Calculated properties

1. Sn4S7Se in Pm, +3% uniaxial strain along [100], other dimensions held: r2SCAN+rVV10 theoretical smallest direct gap 1.250 eV